{"compound": "tetragonal PbTi₂SnSe₆", "space_group": "#123", "method": "SevenNet-l3i5 (machine-learned potential)", "remark": "without LO-TO splitting", "highest zone-center phonon frequency [cm-1]": 241}
{"compound": "trigonal InGa₃Se₄", "space_group": "#156", "method": "DFT (LDA)", "hole mass (harmonic mean over directions) [m_e]": 0.124, "shear modulus (Hill average) [GPa]": 21.46, "Young's modulus (Hill average) [GPa]": 54.01, "elastic constant C11 [GPa]": 91.90, "elastic constant C12 [GPa]": 29.58}
{"compound": "cubic perovskite SrNbO₃", "space_group": "#221", "system": "(001)-plane biaxial strain: +2.4%", "method": "DFT-PBE", "remark": "doubtful: the k-mesh, or the interpolation on it, may be too coarse", "density of states at the Fermi level [states/eV per atom]": 0.265}
{"compound": "monoclinic Sn₂OF₂", "space_group": "#12", "system": "-2.25% strain along [001], no Poisson relaxation", "method": "rev-vdW-DF2", "remark": "doubtful: the k-points may have missed a band edge, or a crossing of bands", "hole mass (harmonic mean over directions) [m_e]": 0.953}